According to rev-vdW-DF2 with spin-orbit coupling, monolayer SnS2 on a polar monolayer of α-In2Se3-type Al2Se3 (1×1 on 1×1 cells, the polar layer strained to fit, as the polar layer's dipole switches from away from SnS2 to toward it) (remark: not checked against measurements; rough, as the gap is nearly or fully closed) has a change in the SnS2 valence band edge measured from the polar layer's valence band edge of -1.050 eV, a change in conduction band alignment (CBM of SnS2 referenced to the polar layer's CBM) of -1.112 eV and an average ESP shift at SnS2 sites relative to polar-layer sites of 1.073 V.